Computed values

* Sc₃Ir₄In [Im3̄m]: r2SCAN cell volume per atom 16.5 Å³ per atom
* Sr₇LaTa₆V₂O₂₄ [R32]: r2SCAN cell volume per atom 12.9 Å³ per atom
* KNbMo₂Si₆N₁₂ [P6̄2m]: r2SCAN modulus of elasticity in shear 60 GPa, Young's modulus 154 GPa
* KFePtO4 [P21/m]: r2SCAN+U (remark: without scattering by spins) BTE-calculated LTC along the a axis at 300 K using r2SCAN+U 8.56 W/(m K), b-axis lattice thermal conductivity κl at T = 300 K from Boltzmann transport theory at the r²SCAN+U level 15.61 W/(m K), c-axis lattice thermal conductivity at 300 K from the Boltzmann transport equation with r2SCAN+U 3.02 W/(m K), r2SCAN+U Boltzmann-transport lattice thermal conductivity κl along the highest-κ direction at 300 K 15.61 W/(m K), average lattice thermal conductivity of the isotopically pure crystal at 300 K (BTE, r2SCAN+U) 8.98 W/(m K)
* Y2Re2Al [Cmmm]: the learned potential PET-MAD, at its own relaxed structure and not DFT's volume after relaxation with a machine learning potential 22.51 Å³ per atom, formation energy from a machine learning potential at its own optimized geometries -0.018 eV per atom, ΔE_MLIP vs. competing phases (all phases MLIP-relaxed) 339 meV atom⁻¹
* Fe3InO6 [Ia-3], temperature: 300, grain: 50: Boltzmann equation in PET-OMat, on a structure that the potential relaxed and DFT didn't average lattice thermal conductivity at 300 K for a grain size of 50 nm (BTE, machine-learning potential) 3.18 W/(m K)
* Na₃Ag₂AuS₃ [Cmcm]: r2SCAN (remark: without LO-TO splitting) highest-frequency Γ mode without LO–TO splitting 339 1/cm
* Ag₂AuSb [I4/mmm]: r2SCAN bulk modulus B 95 GPa
* MgCdSb₄ [P2₁]: r2SCAN+rVV10 magnetic moment 0.00 μB per atom
* Bi₃S₄Cl [C2/m]: r2SCAN D_calc 5.37 g/cm3, decomposition energy (negative if stable) 19 meV atom⁻¹, cohesive energy per atom 3.02 eV per atom
* Rb₃TlRe₄Te₁₀ [R3], temperature: 300, mass of: Te, mass: 79.0: Boltzmann equation in r2SCAN+rVV10, with Te's mass set to 79 off-diagonal share of the phonon thermal conductivity at 300 K from r2SCAN Boltzmann transport with one atomic species assigned a different mass 65.00 %, r2SCAN BTE 4ph share of heat-carrying phonon scattering at T = 300 K with mass substitution on one element 22.0 %, Λ50 at 300 K (phonon BTE, r2SCAN, mass of one element changed) 20.5 nm, lattice thermal conductivity along the a axis at 300 K from the Boltzmann transport equation in r2SCAN with the atomic mass of one element changed 0.21 W/(m K), κL along b at 300 K (r2SCAN, phonon BTE, modified mass for one element) 0.21 W/(m K), κph ∥ c (300 K, phonon BTE, DFT-r2SCAN, modified mass for one element) 0.20 W/(m K)
* Ti₂GaO [P6₃/mmc]: r2SCAN calculated bandgap energy 0.00 eV
* NbZn₂Ga [P4₂/mmc], (113) surface: r2SCAN vacuum work function 4.32 eV
* Ti₂NbN₄ [Cmmm], (110) surface: PBEsol vacuum work function 1.92 eV
* YCu₂Si₂ [I4/mmm]: PBEsol calculated bandgap energy 0.00 eV
* cubic BSb: r2SCAN with the gap of HSE06, with independent particles maximum principal index of refraction at λ = 1550 nm 3.12